Calculated properties

At the DFT-r2SCAN level, Ba2GaSbO6 (Fm-3m) shows an electron density of states mass of 0.18 m_e, an effective density of conduction states at 300 K of 1.9e+18 per cm³, a distance to the next conduction band of 4.57 eV, a hole mass of 1.9 m_e, a hole density of states mass of 6.4 m_e and an effective density of valence states at 300 K of 4.1e+20 per cm³.
At the DFT-r2SCAN level, ZrBe (No. 63) shows a states at the Fermi level of 0.72 per eV per atom.
At the DFT-r2SCAN level, Zr6Ga2C (P21/c) shows a resistivity times mean free path along worst axis of 38.7 ×10⁻¹⁶ Ω m² and a spin polarisation of current of -2 %.
According to DFT-r2SCAN, Sr₂Al₃Ge (No. 25) has a states at the Fermi level per eV per atom of its element (Sr 4d) of 0.41, a states at the Fermi level per eV per atom of its element (Al 3p) of 0.24, a states at the Fermi level per eV per atom of its element (Ge 4s) of 0.020 and a states at the Fermi level per eV per atom of its element (Ge 4p) of 0.14.
According to r2SCAN+rVV10, TlNpH2Br8 (P-1) has an electron mass (at 12° from b) of 14 m_e and an electron mass (at 2° from [111]) of 22 m_e.
According to DFT-r2SCAN, ordered Hf₀.₅Zr₀.₅Pt (No. 38) has a mean Bader charge (Hf) of 1.84 e, a mean Bader charge (Zr) of 1.80 e and a mean Bader charge (Pt) of -1.82 e.
According to DFT-r2SCAN, Pt3CuZn2 (P4/mmm) has a calculated band gap with spin-orbit coupling of 0.00 eV.
At the DFT-r2SCAN level, Mn₅Co₆Al (No. 65) shows an elastic constant (C44) of 161 GPa, an elastic constant (C55) of 162 GPa and an elastic constant (C66) of 85.1 GPa.
At the DFT-HSE06 level, LiSmS2 (R-3m) (remark: 4f levels left out) shows a calculated least direct gap of 3.65 eV.
At the DFT-HSE06 level, UCTe (No. 129) shows a calculated band gap with spin-orbit coupling of 0.00 eV.
At the DFT-r2SCAN level, FrCaH3 (Pm-3m) shows a mean Bader basin volume (Fr) of 39.9 Å³, a mean Bader basin volume (Ca) of 14.8 Å³ and a mean Bader basin volume (H) of 15.2 Å³.
At the r2SCAN+U level, Ba₂LaCo₂TaO₈ (No. 10) shows a mean electron effective mass of 0.47 electron masses.
At the DFT-r2SCAN level, ThCo₂Ge₂ (No. 139) shows a wavelength (dip in reflectance) of 720 nm and a reflectance (dip in reflectance) of 38 %.
At the DFT-r2SCAN level, ZrRh₂Cu (No. 123) shows a formation energy of -0.65 eV per atom.
According to DFT-HSE06, Bi4Te2O9Br2 (P4mm) has a calculated band gap of 3.02 eV.
At the DFT-r2SCAN level, ordered Mg₀.₈Cd₀.₂S (No. 156) shows a hole mass (in the ab plane) of 0.82 m_e.